When the reaction Al(CH3)2Cl* → Al(CH3)2* + Cl* on Al-terminated γ-TiAl(110) precovered with 6.6 I per nm² (1.37 nm² cell) is calculated with optB88-vdW//rev-vdW-DF2 (remark: the same calculation in rev-vdW-DF2 missed its lab check on clean surfaces' barriers; the surface itself rearranges; the layer rearranges into a higher form than its reference, and a lower one may exist; may include a further rebuilding of the surface; it binds differently on the clean surface), the E$_{TS}$(covered) − E$_{TS}$(clean), both relative to the gas phase is 0.79 eV.
We ran r2SCAN+rVV10 on a polar orthorhombic Hf$_{0.5}$Zr$_{0.5}$O$_2$(111) thin film (space group Pca2_1) with iridium (111) top and bottom electrodes shorted together (6 cation planes thick, ordered alloy, fcc Ir strained to fit the film, abrupt single-domain model, polarization counted from cubic fluorite, with 1/2 O removed and 1/2 N added for each outermost cation at its top interface, polarized away from the top interface) (remark: not checked against measurements) and found that its out-of-plane E-field in the film (negative if depolarizing) is 2.0 MV/cm.
We ran PBE0-D3(BJ) on r2SCAN+rVV10 geometries on the reaction Zr-O + H2S → Zr-SH + H-O of one molecule with one Zr-O bond in amorphous ZrO$_2$ network (at one 2.23 Å bond picked for a low transition state, with the attacked Zr bonded to 6 O, and the leaving O to 4 Zr at angles of 96°, 100° and 121° to the bond) (remark: the same calculation in r2SCAN+rVV10 missed its lab check on reaction energies; a learned potential made the glass; other bonds change too; the search is unsure in glasses with a metal; the attacked bond doesn't fully break) and found that its reaction energy relative to the gas-phase molecule and the pristine glass (negative = exothermic) is 0.14 eV.
We ran HSE06 on a Ca–Li defect pair (Ca$_\text{Ga}$–Li$_\text{Ga}$) in β-Ga$_2$O$_3$ in C2/m, No. 12 (charge 0, spin 1/2, on the Ga site with 4 O at a mean 1.84 Å and the Ga site with 6 O at a mean 2.00 Å, about C1 symmetry, nucleus: O with 1 O at 1.31 Å, 1 Li at 1.92 Å and 1 Ga at 2.00 Å, 1.31 Å from the atom with the most spin) and found that its ¹⁷O A$_{iso}$ is -40.9 MHz, its anisotropic ¹⁷O hyperfine coupling constant b (A∥ = a + 2b) is -76.7 MHz, its ¹⁷O NQCC is -14.3 MHz, its η$_Q$ is 0.74, its integrated spin magnetization in the atom's Voronoi volume is 0.425 electrons and its s-orbital spin population in the atom's PAW sphere is 0.008 electrons.
When Re_3 on the α-cristobalite SiO$_2$(101) surface, surface F concentration 4.9 nm⁻² (lowest form found, unreacted with the surface) is calculated with PBEsol (remark: the same calculation in r2SCAN+rVV10 missed its lab check; rests on an intact structure that is metastable against reacting with the surface; a cluster reacted with the surface in this method), the energy gain per atom on clustering of isolated adatoms (positive if clustering is favourable) is 3.15 eV, the ΔE per atom relative to bulk metal is 5.58 eV and the E$_b$/n relative to isolated gas-phase atoms (positive = bound) is 3.20 eV.
We ran B3LYP-D4/C-PCM on transition state 1 in the aqueous-phase Ge–Si scission of the SiGe model cluster GeH$_2$(SiH$_3$)-SiH$_3$ by HF (1 further explicit water, etchant at 1 mol/L, direct path with no adduct; at this point: Ge-F forms, Ge-Si breaks and H transfer) and found that its internuclear distance of the scissile Ge–Si bond to the leaving group is 3.160 angstrom, its imaginary frequency (absolute value) is 134 cm-1, its r(Ge–F, forming) is 1.909 angstrom and its attack angle relative to the bond to the leaving group is 78 °.
We ran r2SCAN+rVV10 on a C atom (in CH3; bonded to 3 H, and to Si of the surface) of reacted InMe3 (split into CH3In (on C and Si), CH3 (on Si) and CH3 (on C)) on non-passivated (11$\bar{2}$0) surface of 4H-SiC (coverage 0.93 per nm²) (remark: other products may be lower) and found that its C–H bond length is 1.09 angstrom, its interatomic distance of the C-Si bond (adsorbate to substrate) is 1.89 angstrom and its vertical position with respect to the top non-H surface atom prior to adsorption is 1.7 angstrom.
We ran PBEsol on polar o-HfO$_2$ with 6.25% of the cations replaced by La and 1.56% of the O sites left vacant as compensation ((111) film at +3% biaxial strain, one quasi-random Hf30La2O63 cell, uniform polarization reversal through the tetragonal structure) (remark: the same calculation in r2SCAN+rVV10 missed its lab check; probably an upper bound; the tetragonal structure is no minimum here, so the path may pass by others; real films switch at far lower fields) and found that its intrinsic coercive field from the maximum slope of the switching path, forward is 27.5 MV/cm and its backward-switching intrinsic E$_c$, from the steepest gradient of the energy–polarization path is 3.1 MV/cm.
We ran r2SCAN+rVV10 on Ge(100)-(2×1) + 1 H per dimer atom + 3.1 O/nm² (1.28 nm² cell) (remark: a rebuilt layer, which a real surface needn't reach) and found that its initial mean Bader charge of surface Ge later bonded to 2 added O is 0.31 e, its mean net atomic charge (Bader) after modification, surface Ge with 2 added O neighbors is 1.23 e, its initial mean bond distance to back-bonded Ge neighbors, intact bonds, for surface Ge that takes up 2 added O is 2.447 angstrom and its mean interatomic distance along intact Ge–Ge back bonds in the modified surface, for surface Ge binding 2 added O is 2.447 angstrom.
We ran r²SCAN on AlN in F$\bar{4}$3m, No. 216 (in tension along [110], other stresses relaxed) (remark: this method missed its lab check) and found that its ideal tensile strength (first maximum of the true stress) is 33.0 GPa and its σ$_{ideal}$/E is 0.096.
We ran ωB97M-V/C-PCM//B3LYP-D4 on the aqueous cleavage of the Al-N bond of Al(OH)2(H2O)-NHAl(OH)2(H2O) (a cluster model of AlN) by HCl (3 further explicit waters, etchant at 1 mol/L, its parts already together, direct path with no adduct) (remark: this method missed its lab check; the metal has fewer neighbors than in many solids, so may react far more easily than its film; the metal may hold too few waters; ωB97M-V's barriers on metals are below measured ones; forms with a further bridge, which can be much lower, were left out) and found that its activation free energy at 25 °C (largest rise from the reactants or any earlier minimum) is 54.6 kJ mol⁻¹ and its common logarithm of the transition-state theory (TST) rate per bond per second with 1 molar pre-associated etchant at 25 °C is 3.2.
We ran r²SCAN on a P–vacancy defect pair (P$_\text{S}$–V$_\text{Mo}$) in 2H-MoS$_2$ (2H polytype, at the measured lattice, charge -3, C1 but nearly Cs symmetry, atom: the defect's P, with 1 S and 2 Mo as neighbours) (remark: the structure may be metastable in r2SCAN) and found that its single-atom spring constant k$_{max}$ along the stiffest direction with all other atoms clamped is 18.3 eV/Å², its on-site force constant along the intermediate principal axis (all other atoms fixed) is 8.98 eV/Å² and its on-site force constant along the softest direction (all other atoms fixed) is 5.44 eV/Å².